With r2SCAN, we obtain for lead dioxide (PbO2) [C2/m] an average of the 6 shortest interatomic distances from the Pb site of 2.186 Å.
With r2SCAN, we obtain for PbSi3O8 [P2/m] an average of the 6 shortest interatomic distances from the Pb site of 2.116 Å.
Calculations on ordered Sn0.5Si0.5PbO4 [C2/m] with r2SCAN yield an average of the 6 shortest interatomic distances from the Pb site of 2.151 Å.